Calculated properties

Crystal & Symmetry & System & Method & Result & lab value \\
\hline
CaZr$_{2}$N$_{3}$ & P-3m1 & wavelength: 633, thickness: 10 & PBEsol, for the best-conducting or the mean polarisation & energy of the lowest plasmon for the best-conducting or the mean polarisation 1.69 eV; photon energy at which transitions between bands give an ε2 of 1 for the best-conducting or the mean polarisation 0.54 eV & - \\
ScRhO$_{3}$ & R3c & - & r2SCAN+rVV10 & net magnetic moment 0.00 μB/atom & - \\
Ge2SeS & P21/m & - & r2SCAN+rVV10 & volume 22.4 Å³/atom & - \\
Ac2Ge2O7 & P21/c & temperature: 300 & Boltzmann equation in r2SCAN & mean lattice thermal conductivity in r2SCAN at 300 K 1.06 W/(m K); lattice thermal conductivity in its worst direction at 300 K by the Boltzmann equation in r2SCAN 0.95 W/(m K); ratio of the best direction's lattice thermal conductivity to the worst's at 300 K by the Boltzmann equation in r2SCAN 1.27; mean width of the phonons, as a share of their frequency, at 300 K by the Boltzmann equation in r2SCAN 3.63 %; share of the lattice thermal conductivity that is tunnelling between modes at 300 K by the Boltzmann equation in r2SCAN 33.26 % & - \\
GaVO$_{4}$ & Pa-3 & - & r²SCAN & formation energy -2.30 eV/atom & - \\
Ti$_{13}$Co$_{2}$ & P-1 & - & r²SCAN & formation energy -0.01 eV/atom & - \\
Ag$_{2}$GeO$_{3}$ & P4$_{2}$/n & - & r2SCAN+rVV10 & calculated band gap 0.33 eV & Ag2GeO3 (phase not stated): band gap 1.8 eV \\
Li2SiO3 & Cmc21 & - & r²SCAN & calculated least direct gap 6.38 eV & - \\